Computed values

## Sc2Ni2Si(1 0 0) surface (Immm, #71), thickness t = 7.8 Å
r2SCAN meta-GGA results
specific surface energy: 1.84 J m-2

## Ta3NbW8 (P3m1), neutral Nb-on-Ta antisite (next to 8 W), 36-atom cell, from the pure elements
DFT (PBEsol) results
ΔEf: 0.08 eV

## AlPTe2Se2 (P1, #1)
r2SCAN meta-GGA results
average electron effective mass: 0.59 mₑ

## Nb5Cu4Si4 (I4/m, #87)
HSE06 hybrid DFT results
density of states within about 0.4 eV of the Fermi energy: 0.246 states/eV per atom

## SrSiV2O8(10-10) surface (P-3, #147), thickness t = 9.2 Å
HSE06 hybrid DFT results
ionization potential: 9.39 eV

## Cd2STe(11-20) surface (R3m, #160), thickness t = 6.5 Å
HSE06 hybrid DFT results
EA: 3.68 eV

## LaRhGa (P4/nmm, #129)
r2SCAN meta-GGA results
calculated bandgap energy: 0.00 eV

## MnFe2Ni3(1 0 0) surface (C2/m, #12), thickness t = 7.4 Å
DFT (PBEsol) results
WF: 4.42 eV

## Ga4SiO8 (C2/m, #12)
HISS results
calculated bandgap energy: 5.78 eV

## B27 TiSi
vdW-DF results
density of states within about 0.4 eV of the Fermi energy: 0.418 states/eV per atom

## MnAl (Pm-3m), In substituting for Mn, 1 in 16
PBEsol+DMFT results
maximum dynamically screened moment of a d shell in the paramagnetic state: 2.765 μ_B
instantaneous d-shell moment (maximum over sites): 3.088 μ_B

## Hf5Zr2N2(0 1 0) surface (C2/m, #12), thickness t = 8.8 Å
r2SCAN+SOC results
WF: 3.46 eV